DFT results

With HSE06, corrected for spin-orbit coupling, we obtain for orthorhombic W3Al2O12 a computed least direct gap of 6.19 eV.